| Formula | Case | Functional | Remark | Result |
|---|---|---|---|---|
| Rh(111) surface, no adsorbates or surface termination groups | reaction O2 → O* + O* (dissociative adsorption), 0.99 nm² surface cell | rev-vdW-DF2//r2SCAN+rVV10 | r2SCAN+rVV10 missed its lab check on barriers; its electronic state is in doubt; r2SCAN+rVV10's magnetism here may be an artefact | ΔE‡ (from the adsorbed state) 0.09 eV; ETS relative to separated reactants -1.59 eV; reverse activation energy 2.73 eV |
| amorphous SiO2 surface model (OH coverage = 4.1 nm⁻²) | band of the O-H stretch of hydrogen-bonded OH bonded to Si (the lower in wavenumber of 2 such; one mode per cell) at the reacting site before the step O-SiHCl2* + H2O → O-SiHCl(OH)* + HCl (earlier: SiHCl3 binds at O-H and loses Cl as HCl), cell area 1.5 nm² | r2SCAN+rVV10 | such values missed their lab check in r2SCAN+rVV10; one small patch, and a learned potential made the glass | harmonic normal-mode frequency 3419 1/cm; harmonic frequency of the deuterated isotopologue (D replacing H) 2493 1/cm |
| wurtzite AlN with Sc on 16.7% of the cation sites, with the dopants filling whole columns along c | stress-free, Al40Sc8N48 cell | r²SCAN | - | κ⊥ (static, perpendicular to c, fixed strain) 8.71; static dielectric tensor component ε33 at fixed strain 11.03 |
| interstitial H atom in the subsurface layers of the Ni/Si-terminated NiSi(111) slab | axes b < a < c, 1.3 H atoms/nm², most stable site up to 2.15 Å deep | BEEF-vdW on rescaled rev-vdW-DF2 geometries | the same calculation in rev-vdW-DF2 missed its lab check on pure metals | dissolution energy of hydrogen (reference: 0.5 H2 gas, negative means exothermic) 0.84 eV; energy referenced to hydrogen adsorbed on the surface 1.41 eV |
| Mo at the symmetric (11-23)[1-100] tilt GB in Ru (hcp) | solute coverage of 1.21 nm⁻² | RPBE | the same calculation in r2SCAN missed its lab check | ΔE_seg of the lowest-energy segregation site vs. the most stable bulk Ru site (negative = favourable) -0.30 eV |
| reaction Fe(OH)(g) → Fe(g) + OH(g) | - | B2GP-PLYP-D3(BJ)//ωB97X-D3(BJ) | not checked against measurements; a ground state's spin is unsure | BDE at 0 K 3.33 eV |
| HN(CH3)2* → CH3NHCH2* + H* step on the Si-terminated RhSi(011) slab (MnP prototype, axes b < a < c) | - | harmonic transition-state theory on optB88-vdW//rev-vdW-DF2 | the same calculation in rev-vdW-DF2 missed its lab check on barriers | log10(kf/s⁻¹) at 200 °C -2.3; log10(kf/s⁻¹) at 300 °C 0.3; log10(kf/s⁻¹) at 400 °C 2.1; log10 of the backward rate constant in site⁻¹ s⁻¹ at 300 °C and unit coverages 4.8; log10 of the reactive sticking probability at 300 °C -3.3 |
| TMA on Si(111) whose top Si atoms each carry one H | adsorbed as the whole molecule, 0.87 per square nanometre | RPA@PBEsol//r2SCAN+rVV10 | not checked against measurements; counts from the monomer, though the vapour can be largely dimers | electronic adsorption energy ΔE_ads, exothermic negative -0.30 eV |